Calculated properties

Ru(acac)2(CO)2 adsorbed on Ru(10-15) precovered with 8.9 H per nm², 1.69 nm² cell, acac: acetylacetonate | r2SCAN+rVV10//rev-vdW-DF2 (remark: the same calculation in rev-vdW-DF2 missed its lab check on clean surfaces; an adsorbed state may be short-lived; it binds differently on the clean surface) | E_ads − E_ads(clean surface), positive if weaker: 1.02 eV